DFT (PBEsol) gives the band of the rock of CH3 bonded to Ru and Si (mixed with the rock of CH3 bonded to Si; the 3rd highest in wavenumber of 3 such; 3 modes per cell) at the reacting site after the step SiHMe3 → SiMe3* + H* on bare Ru(0001) (1.0 nm² cell) (remark: such values missed their lab check in r2SCAN+rVV10; the product may have lower forms) a harmonic wavenumber (intensity-weighted mean) of 685 cm-1.
PBEsol on rescaled r2SCAN geometries predicts that a freestanding 3.09 nm thick membrane with (101) surface orientation, made of Al3Os2 (I4/mmm, no. 139) (51 atomic layers, symmetric Al termination, as-cut d12 = 0.59 Å to the subsurface Al layer, T = 300 K, I ∥ [010]) (remark: not checked against measurements; functionals differ widely on its moments) has a ballistic conductance per width (Fermi level shifted by -0.2 eV) of 26.9 G₀/nm, a ballistic conductance per width (Fermi level shifted by -0.1 eV) of 22.9 G₀/nm, a ballistic conductance per width (Fermi level shifted by +0.1 eV) of 20.3 G₀/nm and a ballistic conductance per width (Fermi level shifted by +0.2 eV) of 16.9 G₀/nm.